The recoil ejection of TiO from the surface of initially bare TiN(100) slab with O in place of N at 5.6 per nm² (11.17 eV recoil along the outward surface normal applied to TiO as a unit, bridging ligands included, 3 Ti-N, 1 Ti-O and 4 O-Ti surface bonds, Ti 0.27 Å beneath the topmost atom, 0.71 nm² supercell, T = 0 K, single MD trajectory) was studied in r²SCAN molecular dynamics, where its kinetic energy of the TiO along the normal (at 9.2 fs) equals 9.89 eV, its kinetic energy of the TiO along the normal (at 19.35 fs) equals 8.04 eV, its kinetic energy of the TiO along the normal (at 30.47 fs) equals 5.84 eV, its kinetic energy of the TiO along the normal (at 43.15 fs) equals 3.88 eV, its kinetic energy of the TiO along the normal (at 60.35 fs) equals 2.71 eV and its kinetic energy of the TiO along the normal (at 79.23 fs) equals 1.76 eV.